At the r²SCAN level, AgCuIn2S4 (I-42m, #121) shows a largest ωLO among the polar modes of 325 1/cm. According to r²SCAN, beta-Ca3Al2N4 has a largest ωLO among the polar modes of 791 1/cm. According to r²SCAN, BaAg2O4 (I4_1/a, #88) has a largest ωLO among the polar modes of 636 1/cm. At the r2SCAN and r2SCAN+rVV10 level, AgInTeSe (I2_12_12_1, #24) shows a largest ωLO among the polar modes of 211 1/cm. According to r2SCAN and HSE06, rutile-type PdF2 (P42/mnm) has a largest ωLO among the polar modes of 486 1/cm. At the r2SCAN and r2SCAN+rVV10 level, Mo3Te2Se4 (P3m1, #156) shows a largest ωLO among the polar modes of 347 1/cm. At the r2SCAN+U and HSE06 level, Fe2Ti2O7 (C2/m, #12) shows a largest ωLO among the polar modes of 1027 1/cm. At the r²SCAN level, NaGaSi2O6 (C2/c) shows a largest ωLO among the polar modes of 1168 1/cm.